First-principles data

compound	symmetry	system	theory	remark	result
Sc2InGaAl2N6	P1	-	PW91	-	hole effective mass mh* harmonically averaged over directions 0.628 m₀
Na2BiSbO6	R3	-1% (0001) biaxial strain	SCAN	doubtful: the cell isn't fully relaxed	hole effective mass mh* harmonically averaged over directions 5.277 m₀; strain energy Es 2.468 meV/atom; mean in-plane stress σ∥ (positive = tensile) -2.656 GPa
AsGaY2N4	Pm	-	DFT-PBEsol	doubtful	hole effective mass mh* harmonically averaged over directions 0.954 m₀
Pb2MgMoO6	C2/m	-	revPBE+U	doubtful	hole effective mass mh* harmonically averaged over directions 0.824 m₀
LiPSe2	Cc	lattice parameters set to LiAsSe2 values	DFT (r2SCAN)	doubtful	hole effective mass mh* harmonically averaged over directions 0.620 m₀
GeSi3O8	P-4m2	-	GLLB-SC	doubtful	hole effective mass mh* harmonically averaged over directions 2.205 m₀
scandium tantalate	P-4m2	-	PW91	-	hole effective mass mh* harmonically averaged over directions 1.218 m₀
Pb3Sn3WO12	R3	-	DFT-PBEsol	-	hole effective mass mh* harmonically averaged over directions 2.944 m₀
Mg2GeTiO6	Cc	-	MS2	-	hole effective mass mh* harmonically averaged over directions 3.868 m₀
Pb8S3Se5	Pm	+1.6% (001) biaxial strain	DFT-PBEsol	-	hole effective mass mh* harmonically averaged over directions 0.134 m₀
Mg4SnSiO8	F-43m	+3% (001) biaxial strain	DFT (r2SCAN)	doubtful	hole effective mass mh* harmonically averaged over directions 3.225 m₀
lithium thioindate	P3m1	-	DFT-PBE	-	hole effective mass mh* harmonically averaged over directions 0.871 m₀; shear modulus (VRH average) 14.53 GPa; Young's modulus E in the Hill approximation 37.94 GPa; elastic modulus C11 66.25 GPa; elastic modulus C12 31.68 GPa
cadmium diphosphide	P21/c	-	DFT (r2SCAN)	-	hole effective mass mh* harmonically averaged over directions 0.368 m₀
CuBiNF	P3m1	-	DFT (r2SCAN)	-	hole effective mass mh* harmonically averaged over directions 2.502 m₀
In2Ga2AlP5	C222	-	DFT-PBEsol	doubtful: it relaxed to a cell whose proportions differ from the given one's by over 8%	hole effective mass mh* harmonically averaged over directions 0.212 m₀; relative energy vs. Imm2 ordering 0.342 meV/atom
ZrCl4	P2/c	+0.75% shear strain between [010] and [001]	PBE+D3(BJ)	doubtful	hole effective mass mh* harmonically averaged over directions 1.855 m₀